DFT results

## Ba₂NF (P3̄m1), +4.5% biaxial strain in the (0001) plane, other dimensions held
GLLB-SC results
remark: doubtful
hole effective mass mh* harmonically averaged over directions: 4.550 m0